First-principles data

Co2Ge4Y3 (C2/m, no. 12) | DFT-r2SCAN | density 6.62 g cm⁻³ | E_compound − E_competing phases 19 meV per atom | cohesion energy 4.87 eV/atom | N(EF) 0.46 per eV per atom
C2GdKO6 (P3m1, no. 156) | DFT-r2SCAN | density 4.02 g cm⁻³ | E_compound − E_competing phases 88 meV per atom | cohesion energy 5.92 eV/atom
BaAgZn (P63/mmc) | DFT-r2SCAN | density 5.94 g cm⁻³ | E_compound − E_competing phases 18 meV per atom | cohesion energy 2.37 eV/atom | N(EF) 0.70 per eV per atom
Au8CaPd4 (I4/mmm, no. 139) | DFT-r2SCAN | density 14.36 g cm⁻³ | E_compound − E_competing phases 32 meV per atom | cohesion energy 3.79 eV/atom | N(EF) 0.34 per eV per atom
Gd3MgRu2 (P4/mmm, no. 123) | DFT-r2SCAN | density 8.38 g cm⁻³ | E_compound − E_competing phases 6 meV per atom | cohesion energy 4.63 eV/atom | N(EF) 0.53 per eV per atom
corundum-type Mg4O9Ta2 | DFT-r2SCAN | density 6.20 g cm⁻³ | E_compound − E_competing phases -24 meV per atom | cohesion energy 6.32 eV/atom
scheelite-type NaTcO4 (I41/a) | r2SCAN+rVV10 | density 3.88 g cm⁻³ | E_compound − E_competing phases -149 meV per atom | cohesion energy 4.98 eV/atom
ThCr2Si2-type Co2LaSi2 (I4/mmm, no. 139) | DFT-r2SCAN | density 6.41 g cm⁻³ | E_compound − E_competing phases -68 meV per atom | cohesion energy 5.19 eV/atom | N(EF) 0.58 per eV per atom
Mg4CdTe5 (P3m1) | r2SCAN+rVV10 | density 4.18 g cm⁻³ | E_compound − E_competing phases 1 meV per atom | cohesion energy 3.04 eV/atom
Pt2Ta (Cmcm, no. 63) | DFT-r2SCAN | density 19.62 g cm⁻³ | E_compound − E_competing phases -64 meV per atom | cohesion energy 7.26 eV/atom | N(EF) 0.35 per eV per atom
rhombohedral Bi2Te3 (R-3m) | r2SCAN+rVV10 | density 7.59 g cm⁻³ | E_compound − E_competing phases -64 meV per atom | cohesion energy 2.79 eV/atom; vs measured: density = 7.642 g/cm³ (tellurobismuthite, natural mineral, Dahlonega), cohesive energy = 2.34 eV per atom (heats of formation)
Ag2ZnGeTe4 (I-4) | DFT-r2SCAN | density 5.87 g cm⁻³ | E_compound − E_competing phases -11 meV per atom | cohesion energy 2.74 eV/atom